Computed values

Task: estimate the ωB97X-D3(BJ) result for the transition state of the gas-phase silylation Ni(tmeda)Cl2 + SiH4 → Ni(tmeda)(SiH3)Cl + HCl (triplet path; tmeda: tetramethylethylenediamine).
Answer: magnitude of the imaginary frequency 78 cm-1, total Hirshfeld charge on the first reactant's atoms 0.13 e and net spin population on the first reactant's atoms 1.88

Q: What does HSE06-D3(BJ)//r²SCAN+rVV10 give for the etch step *AlF2 + HF(g) → *AlF2-F + H (on 1 O), where F is shared with Al (HF splitting its H-F bond; once the site has reacted with 2 HF) on clean α-Al$_2$O$_3$(1$\bar{1}$02) surface (supercell cross-section 1.22 nm²) (remark: not checked against measurements)?
A: The adsorption energy before reaction (negative if bound) is -0.83 eV, the reaction energy (from the separated reactants to the product) is -1.93 eV and the energy of the same dissociation (from the separated reactants to its lowest product found, which may be bonded otherwise than in the equation) is -2.12 eV.

Task: estimate the DD-r²SCAN result for Zn on the In site adjacent to C on the O site in bixbyite In$_2$O$_3$ (most stable configuration of each charge state) (remark: not checked against measurements).
Answer: lowest principal value of the elastic dipole (positive if it expands the crystal) (charge +3, Fermi level at the valence band top) 9.2 eV, middle principal value of the elastic dipole (positive if it expands the crystal) (charge +3, Fermi level at the valence band top) 11.3 eV and highest principal value of the elastic dipole (positive if it expands the crystal) (charge +3, Fermi level at the valence band top) 19.1 eV

Q: What does harmonic transition-state theory on optB88-vdW//rev-vdW-DF2 give for the reaction CCHCH2CHCCHCH2CO* + O* → CCHCH2CHCCHCHCO* + OH* on Pt(111) (remark: the same calculation in rev-vdW-DF2 missed its lab check on barriers)?
A: The log10 of the forward rate constant in s⁻¹ (200 °C, per site at unit coverages) is 1.6, the log10 of the forward rate constant in s⁻¹ (300 °C, per site at unit coverages) is 3.6, the log10 of the forward rate constant in s⁻¹ (400 °C, per site at unit coverages) is 5.1 and the log10 of the backward rate constant in s⁻¹ (300 °C, per site at unit coverages) is 2.5.

Task: estimate the ωB97X-D3(BJ) result for the homogeneous gas-phase protolytic reaction between SnHCl and H$_2$ producing SnH$_2$ and HCl.
Answer: reaction entropy at 298 K and 1 bar 12.1 J/(mol K) and zero-point contribution to the reaction enthalpy 1.1 kJ/mol

Task: estimate the rev-vdW-DF2 result for the band of the antisymmetric N-C stretch of CH3 bonded to N (mixed with the rock of CH3 bonded to N; one mode per cell) at the reacting site after the step SiMe3* → SiMe2* + Me* (earlier: SiMe3(NMe2) dissociates at its bond to NMe2) on bare Ru(0001) (1.0 nm² cell) (remark: not checked against measurements; the product may have lower forms).
Answer: infrared intensity (per cell, field normal to the surface) 0.0 km/mol

Q: What does optB88-vdW//rev-vdW-DF2 give for the reaction Mo(N(CH3)2)4* → Mo(CH3NCH2)(N(CH3)2)3* + H* on Si-terminated tetragonal MoSi2(112) precovered with 3.6 N(CH3)2 per nm² (cell cross-section 1.65 nm^2) (remark: the same calculation in rev-vdW-DF2 missed its lab check on clean surfaces' barriers; the clean surface was searched harder than the layer; it binds differently on the clean surface)?
A: The energy of the transition state less that on the clean surface, both relative to the gas is 2.04 eV.

Task: estimate the rev-vdW-DF2 result for CHCCCH adsorbed on Rh(100) (remark: this method missed its lab check).
Answer: adsorption energy (negative if bound) -5.04 eV and formation energy (against CH4(g) and H2(g)) 3.82 eV

Task: estimate the LAK on r²SCAN geometries result for an H atom (of a hydroxyl; nearest O at 0.973 and 2.10 Å; its O has Zn at 1.97 Å (which has 4 O), Zn at 2.10 Å (3 O), Zn at 2.12 Å (4 O)) at interstitial H (charge -1; as a hydroxyl; nearest metals Zn at 2.6 Å, Zn at 2.7 Å, Zn at 2.9 Å, Ga at 3.0 Å and In at 3.2 Å) in In-Ga-Zn oxide (amorphous, 1:3:6 metal atomic ratio) (remark: such values missed their lab check, which had only other elements; a learned potential made the glass; it may ionize in a larger cell; metals trap two of the electrons, and in HSE06 such forms are almost never as stable as charge +1).
Answer: quadrupole coupling C_Q of ²H 0.275 MHz and field-gradient asymmetry η 0.04

Q: What does RPBE-D3//r²SCAN+rVV10 give for MoO2Cl2 adsorbed on InP(100)-(2×2), ending in P dimers with one H each (coverage 0.72 per nm², intact) (remark: not checked against measurements)?
A: The adsorption energy (negative if bound) is -1.08 eV.

Task: estimate the binary-encounter-Bethe (BEB) theory on G0W0 levels//ωB97X-D3(BJ) result for gaseous Mg(iPr-amd) (name: (N,N'-diisopropylacetamidinato)magnesium) (remark: not checked against measurements).
Answer: electron energy at the peak of the ionization cross section 69 eV

Q: What does rev-vdW-DF2 give for the band of the bend of NH bonded to three Al (the 3rd highest in wavenumber of 3 such; 2 modes per cell) at the reacting site after the step O-H* + MoO2Cl2 → O-MoO2Cl* + HCl on AlN(10$\bar{1}$0) with OH and H coadsorbed one per site on all first-layer Al and N atoms respectively (supercell cross-section 0.9 nm²) (remark: not checked against measurements; the product may have lower forms)?
A: The infrared intensity (per cell, field normal to the surface) is 39 km/mol.

Q: What does RPBE//r²SCAN+rVV10 give for the reaction H(surface) + 1/2 I2(g) → I(surface) + 1/2 H2(g) on I-for-H exchanged 4H-SiC(000$\bar{1}$) (1.0 per nm²) starting from one H on every top C (0.98 nm^2 surface supercell) (remark: r2SCAN+rVV10 missed its lab check on metals; on the hexagonally stacked one of this polytype's two terraces)?
A: The mean reaction energy (from zero up to this coverage) is 0.64 eV.

Q: What does PBE0-D3(BJ)/SMD//B3LYP-D4 give for the combined attack of HF and H$_3$O⁺ on a GeH$_3$-SiH$_3$ cluster representing SiGe with Ge–Si bond rupture in aqueous medium (1 M pre-complexed etchant, +3 explicit H2O, direct reaction, no adduct formed) (remark: this method missed its lab check; the change with temperature is unreliable; ωB97M-V's barriers for Ge and SiGe are far above those from measured etch rates)?
A: The log10 of the Eyring rate per bond in s⁻¹ (80 °C, 1 mol/L of preassociated etchant) is -16.0.

Task: estimate the r2SCAN result for O trapped at a vacancy of Ru in RuTi (Pm-3m) (O next to 1 Ru and 4 Ti) (remark: rough, from a coarse k-mesh).
Answer: relaxation volume -0.5 Å³

Task: estimate the HSE06 on r²SCAN geometries result for the 18 Ga atoms in amorphous indium-gallium oxide (3:1 In:Ga) (no defects, quench #8) (remark: such values missed their lab check; a learned potential made the glass).
Answer: mean size of the quadrupole coupling C_Q of ⁷¹Ga (over all) 18.9 MHz, mean size of the quadrupole coupling C_Q of ⁷¹Ga (over the 8 bonded to 4 O) 21.5 MHz and mean size of the quadrupole coupling C_Q of ⁷¹Ga (over the 9 bonded to 5 O) 16.5 MHz

Q: What does PBEsol + Landauer transport give for the (43-74) twin boundary in WC-type TaN (remark: the same calculation in r2SCAN missed its lab check on pure metals' clean boundaries; a lower structure may exist; sensitive to the cell, as the crystal has few channels; its magnetic state is unsure)?
A: The specific resistance is 24.7 fΩ m², the mean electron reflection probability is 51.4 % and the Landauer conductance per area is 0.02076 ×10¹⁵ S/m².

Q: What does harmonic transition-state theory on r²SCAN+rVV10//rev-vdW-DF2 give for the splitting of surface-bound SiH$_3$CH$_3$ into adsorbed SiH$_2$CH$_3$ and one hydrogen adatom on the silicon-terminated (10$\bar{1}$2) face of NbSi$_2$ precovered with 5.2 iodine atoms per square nanometer (cell cross-section 1.53 nm^2) (remark: the same calculation in rev-vdW-DF2 missed its lab check on clean surfaces' barriers; the layer rearranges into a higher form than its reference, and a lower one may exist; the surface itself rearranges)?
A: The log10 of the backward rate constant in s⁻¹ (300 °C, per site at unit coverages) is 8.8.

Task: estimate the DD-PBE0 on HSE06 geometries result for P on the N site adjacent to As on the N site in wurtzite GaN (charge +1, spin 1/2, about C1 symmetry, nucleus: Ga with 3 N at 1.92 to 1.93 Å and 1 As at 2.29 Å, 2.29 Å from the atom with the most spin, the lower in isotropic coupling's size of 2 such).
Answer: quadrupole coupling eQVzz/h of ⁶⁹Ga 19.1 MHz and net spin on the atom (in its Voronoi cell) 0.001 electrons

Q: What does HSE06 on r²SCAN geometries give for an O atom (bonded to 3 Ga; 3.08 Å from the defect) at an O vacancy (charge +2; the missing O was bonded to 3 Ga; nearest metals Ga at 1.6 Å, Ga at 2.2 Å, Ga at 2.6 Å, Ga at 3.3 Å and Ga at 3.4 Å) in amorphous gallium-zinc oxide (5:1 Ga:Zn) (remark: such values missed their lab check; a learned potential made the glass; includes a lasting rearrangement of the glass)?
A: The quadrupole coupling C_Q of ¹⁷O is 5.15 MHz.

Task: estimate the LC-ωPBE-D3(BJ)/SMD//B3LYP-D4 result for the breaking of the Ge-O bond in a cluster model of GeO$_2$, Ge(OGeH$_3$)$_2$(OH)-OGeH$_3$, on reaction with F⁻ in the aqueous phase (microsolvated by 3 extra waters, 1 mol/L etchant, associative route, not the most favorable path found) (remark: this method missed its lab check).
Answer: Gibbs energy barrier at 25 °C (largest rise from the reactants or any minimum reached first) 84.2 kJ/mol

Task: estimate the PBEsol ΔSCF on r²SCAN+rVV10 geometries result for a Hf atom (in C2H7Cl2HfN2; bonded to 2 N and 2 Cl, and to 2 O of the surface) of the adsorbed product of the step O-HfCl3* + Me2NNH2 → O-HfCl2(NHNMe2)* + HCl (earlier: HfCl4 binds at O-H and loses Cl as HCl) on α-cristobalite SiO$_2$ (101) with silanol number α$_{OH}$ = 4.9 nm⁻² (single silanols) (at a coverage of 0.61/nm²) (remark: not checked against measurements; the product may have lower forms; less sure for a transition metal in a compound).
Answer: core-level Hf 4f7/2 binding-energy shift (relative to Hf bonded to 4 Cl in gaseous HfCl4) -1.93 eV

Task: estimate the LAK ΔSCF on r²SCAN geometries result for an O atom (neighbours In at 2.05 Å (which has 4 O), In at 2.28 Å (6 O), In at 2.29 Å (6 O), In at 2.56 Å (7 O); 3.61 Å from the defect) at an O vacancy holding two H (charge 0; as two H on metals; the missing O was bonded to 3 In and 1 Ga; nearest metals In at 1.9 Å, In at 2.1 Å, Ga at 2.4 Å, In at 2.5 Å and In at 3.9 Å) in amorphous indium-gallium oxide (1:1 In:Ga) (remark: not checked against measurements; a learned potential made the glass).
Answer: core-level O 1s binding-energy shift (relative to its element's mean in the defect-free film) -0.43 eV

Task: estimate the HSE06 result for Cr on Si's site in ZrSiO4 (I41/amd) (remark: less sure for a partly filled d or f shell; the host's gap may be too narrow; this method missed its lab check).
Answer: transition level above valence band (-1/-2) 5.47 eV and transition level below conduction band (-1/-2) 0.99 eV